formula  case  theory  remark  d_avg of the bonds involved in the stretching mode [Å]
alpha-cristobalite SiO2 (101) surface carrying 4.9 × 10¹⁴ single silanols/cm²  band of the antisymmetric C-H stretch of CH3 bonded to C (2 modes per cell) at the reacting site before the step O-Ru(EtCp)* + N2H4 → O-Ru(NHNH2)* + EtCpH (earlier: Ru(EtCp)(dmpd) binds at O-H and loses dmpd as Hdmpd; dmpd = 2,4-dimethylpentadienyl), 1.6 nm² per periodic cell  DFT-PBEsol  another conformer than in r2SCAN+rVV10  1.103